Calculated properties

1. SnCdPb<sub>2</sub>Te<sub>4</sub> (space group Imma), Imma site ordering, fraction of unlike pairs = 46%: DFT (r2SCAN) mean atomic volume 32 Å^3/atom
2. WGa<sub>3</sub>Sc<sub>3</sub>O<sub>12</sub> (space group R3), at the lattice parameters of Sc<sub>3</sub>In<sub>3</sub>WO<sub>12</sub>: hybrid DFT (HSE06) avg. NN distance r<sub>NN</sub> 1.931 Å, Ga-site bond length averaged over the 6 nearest neighbours 2.197 Å
3. L10 FeNi (space group P4/mmm), uniaxial strain ∥ [110]: +2.25%: MEAM (force field) lowest optical phonon frequency at Γ (imaginary shown as negative) 154.1 cm-1
4. NiCoFeMn (space group Pmmm): PET-OMat-S (machine-learned potential) Θ<sub>D</sub> (elastic) 451.1 K
5. ordered Cs<sub>0.25</sub>Rb<sub>0.25</sub>K<sub>0.5</sub>Cl (space group P2/m): AM05 electron effective mass m* 0.45 mₑ
6. CuCaCl<sub>4</sub> (space group I4/mcm): hybrid DFT (HSE06) mean atomic volume 23 Å^3/atom
7. AuRuNiSi3 (space group Pm): hybrid DFT (HSE06) theoretical VBM–CBM gap 0.0 eV
8. Co<sub>2</sub>Nb (space group P6<sub>3</sub>/mmc), -1.5% axial strain along [0001] at fixed cross-section: hybrid DFT (HSE06) theoretical VBM–CBM gap 0.0 eV; vs measured: unstrained Co2Nb (MgCu2 type, Fd-3m): band gap 0 eV (a metal, no gap)